Calculated properties

DFT (r2SCAN) predicts that AgCu3Cl4 in No. 121 (ε_biax = -0.8% in the (001) plane) has a volume per atom of 21 Å^3/atom.
DFT (r2SCAN) predicts that Gd3ZrO in P-4m2 (-4.5% uniaxial strain along [001]) has a magnetic moment per atom of 0.0 μB per atom.
PET-MAD-S 1.6 (machine-learned potential) predicts that Au2Ag2Sr in No. 139 (remark: without LO-TO splitting) has a highest Γ-point phonon frequency of 138 cm⁻¹.
DFT (r2SCAN) gives InTa3 in No. 223 (under 6 GPa pressure) (remark: doubtful) a softest optical mode frequency at q = 0 (negative if unstable) of 72.51 cm⁻¹.
DFT-PBEsol predicts that Cu2O in Pn-3m (+3% biaxial strain in the (111) plane) has a softest optical mode frequency at q = 0 (negative if unstable) of 54.64 cm⁻¹.
r²SCAN+rVV10 gives PdTeI2 in No. 11 (remark: doubtful: it includes the strain energy of another functional's geometry) a formation energy per atom of -0.5 eV per atom.
r²SCAN+D3(BJ) gives LiRhS2 in P-3m1 a softest optical mode frequency at q = 0 (negative if unstable) of 197.0 cm⁻¹, a mean electronic dielectric constant ε∞ of 12.02 and an orientationally averaged refractive index in the long-wavelength limit of 3.466.
rVV10 gives W4S6TeSe in Cm a formation energy per atom of -0.7 eV per atom.
hybrid DFT (HSE06) gives PdNb6Ta in No. 200 a density of states within about 0.2 eV of the Fermi energy of 1.105 states/eV per atom, a VRH shear modulus G of 59.11 GPa, a modulus of elasticity (Hill average) of 161.0 GPa, an elastic stiffness constant C11 of 280.4 GPa, an elastic stiffness constant C12 of 151.6 GPa and an elastic stiffness constant C44 of 55.81 GPa.
PET-OMat-S (machine-learned potential) gives HgMg2O3 in No. 129 a softest optical mode frequency at q = 0 (negative if unstable) of 30.11 cm⁻¹.
r²SCAN+D3(BJ) gives La4Se3OAt4 in No. 8 a direction-averaged hole mass mh (harmonic mean) of 1.044 mₑ.
DFT (r2SCAN) gives V3TaRu2 in P4/mmm a phonon resistivity ρph perpendicular to c at room temperature of 62.13 μΩ·cm, a phonon-limited electrical resistivity ρc at room temperature of 69.76 μΩ·cm, a λep of 1.415 and a 300 K electron mean free path of 2.706 nm.
hybrid DFT (HSE06) gives AlHf2SiGe in No. 44 a K0 of 137 GPa.
DFT-PBEsol predicts that AlGaN2 in No. 166 (under 6 GPa pressure) has a softest optical mode frequency at q = 0 (negative if unstable) of 208.1 cm⁻¹.
rVV10 gives Pt3TeSe5 in P3m1 (remark: without LO-TO splitting) a highest Γ-point phonon frequency of 204 cm⁻¹.
PET-OMAD-S (machine-learned potential) gives wurtzite BeS in P63mc a Debye temperature ΘD from the average sound velocity of 700.4 K.
DFT (r2SCAN) gives AlIn4N5 in No. 160 (uniaxial strain ε = -3% along [1-100]) a calculated band-gap energy of 0.2 eV.
Measurements on unstrained AlAs (zincblende, F-43m) find a smallest direct gap of 2.95 eV (300 K). rMGGAC predicts that zinc-blende AlAs in No. 216 (applied [001]–[110] shear of +1.2%) has a calculated smallest valence-to-conduction band gap at the same k-point of 3.623 eV.
DFT (r2SCAN) gives Zn3Be3S5Se in No. 156 (ε_biax = +2% in the (0001) plane) a softest optical mode frequency at q = 0 (negative if unstable) of 47.75 cm⁻¹, a mean electronic dielectric constant ε∞ of 5.281, an orientationally averaged refractive index in the long-wavelength limit of 2.298 and a linear birefringence (e-ray index minus o-ray index) of 0.004.
DFT (r2SCAN) gives AlBN2 in No. 26 a K0 of 275 GPa.
PBEsol+D3(BJ) gives Li2NaPBr6 in No. 148 a volume per atom of 24 Å^3/atom.
DFT (r2SCAN) gives Ag3Mg2Sr in No. 191 an a-axis lattice constant of 5.965 Å, a c of 4.436 Å, a density of 5.585 g/cc, an average nearest-neighbor distance of 2.914 Å and a mean Sr–neighbor distance (18 nearest neighbors) of 3.626 Å.
DFT (r2SCAN) gives PbAg2SrCl6 in No. 148 (uniaxial strain ε = -1.5% along [1-100]) (remark: without LO-TO splitting) a highest Γ-point phonon frequency of 228 cm⁻¹.
DFT-PBEsol predicts that AlTiTa2N2 in No. 129 has an elastic stiffness constant C33 of 182.8 GPa, an elastic stiffness constant C44 of 133.4 GPa, a νH of 0.269, a longitudinal wave speed cL in a polycrystal of 5.727 km/s, a S-wave velocity of the polycrystalline material of 3.222 km/s and a Debye temperature ΘD from the average sound velocity of 463.1 K.
DFT-PBEsol gives VTa5 in No. 123 (uniaxial strain ε = -1.5% along [110]) a softest optical mode frequency at q = 0 (negative if unstable) of 55.27 cm⁻¹.
SevenNet-0 (machine-learned potential) gives PtSn2HfS8 in No. 12 a formation energy per atom of -0.6 eV per atom.
DFT (r2SCAN) predicts that InIrTiBa in No. 216 (remark: doubtful: the gap is so narrow that the bands may be inverted) has a direction-averaged hole mass mh (harmonic mean) of 0.242 mₑ.
DFT-PBEsol predicts that SnTa4C2P in No. 187 has a formation energy per atom of -0.7 eV per atom.
SevenNet-0 (machine-learned potential) gives V2CGa in No. 166 an elastic stiffness constant C44 of 49.35 GPa, a νH of 0.366, a longitudinal wave speed cL in a polycrystal of 6.080 km/s, a S-wave velocity of the polycrystalline material of 2.797 km/s and a Debye temperature ΘD from the average sound velocity of 408.8 K.
CHGNet 0.3.0 (machine-learned potential) gives D022 Ni3V in No. 139 ([001] axis strained by +1.6%, remaining dimensions unchanged) (remark: without LO-TO splitting) a highest Γ-point phonon frequency of 186 cm⁻¹.
DFT (LDA) gives InAlP2 in No. 8 a volume per atom of 22 Å^3/atom.
PET-OMAD-S (machine-learned potential) predicts that AlGaP2 in No. 115 (ε_biax = -0.5% in the (001) plane) has a lattice thermal conductivity at room temperature, averaged over x, y and z of 43.67 W m-1 K-1, a lattice thermal conductivity κ⊥ (normal to c) at room temperature of 45.83 W m-1 K-1, a κL,c(300 K) of 39.35 W m-1 K-1 and a mean κ_lat of the monoisotopic crystal at room temperature of 44.61 W m-1 K-1.